First-principles data

At the r2SCAN level, TlScGa2O6 [Cm, no. 8] shows an electronic permittivity by r2SCAN of 4.25.